Compound  Space group  System  Functional  Remark  Result  experiment
SnInNi6  P4/mmm  -  revPBE  -  V/N 13.5 Å^3/atom  -
ordered Sn0.75Si0.25O2  Cmmm  -  DFT (PBE)  without LO-TO splitting  highest phonon wavenumber at q = 0 (without LO–TO splitting) 755 cm⁻¹  -
Sn2Se3S  R-3m  -  MACE-MPA-0 (machine-learned potential)  without LO-TO splitting  highest phonon wavenumber at q = 0 (without LO–TO splitting) 260 cm⁻¹  -
GaLaSrO4  I4mm  -  DFT (PBE)  -  theoretical E_gap 3.39 eV  -
Cs2SeBr6  Fm-3m  +1.2% uniaxial deformation along [111]  MACE-MPA-0+D3(BJ) (machine-learned potential)  -  E_strain 0.305 meV atom⁻¹; σ (uniaxial, tension positive) 0.229 GPa  -
ordered MoSe0.5Te1.5  P3m1  -  GW (G0W0 from PBE)  doubtful  theoretical minimum vertical band gap 1.304 eV  -
Hf2FeKO6  Amm2  -  r2SCAN meta-GGA  not the ground state  V/N 13.8 Å^3/atom  -
Ba2SrO3  P-3m1  at 4 GPa  DFT (PBEsol)  -  V/N 18.7 Å^3/atom  -
SnGeSi10  Cm  -  GFN1-xTB (tight binding)  -  theoretical E_gap 0.24 eV  -
Zr4Nb2C3N3  P-3m1  +1.2% uniaxial strain along [11-20]  DFT (PBEsol)  -  V/N 11.8 Å^3/atom  -
Sc2SrB2O7  R32  at the lattice parameters of BaSc2B2O7  DFT-LDA  -  theoretical E_gap 4.39 eV  -
BaS  P63/mmc  initialized in the wurtzite phase  r2SCAN meta-GGA  -  heat of formation -2.30 eV/atom  BaS (NaCl type (B1), Fm-3m): formation enthalpy = -440 kJ/mol, or -2.3 eV/atom (298 K)